Calculated properties

Crystal, System, Theory, Remark, "ΔEB(Zn 1s, initial state) with respect to the pristine-film Zn average [eV]", "Zn 1s binding energy shift without final-state effects, relative to the same atom in the absence of the defect [eV]"
amorphous InGaZnO₄ cooled from the melt at 3 K/ps, "Zn atom (bonded to 4 O and 1 H; to 4 O without the defect; 2.16 Å from the defect) at an O vacancy holding one H (charge -1; as H on metal; the missing O was bonded to 2 In, 1 Ga and 1 Zn; nearest metals Zn at 1.7 Å, Ga at 1.7 Å, In at 2.0 Å, In at 2.3 Å and Zn at 3.2 Å)", r²SCAN, "not checked against measurements; a learned potential made the glass; it may ionize in a larger cell; metals trap two of the electrons, and in HSE06 such forms are almost never as stable as charge +1; without the cell's charged background, about 0.2 eV higher per unit of positive charge; with the core hole its sign may differ", -0.32, -0.13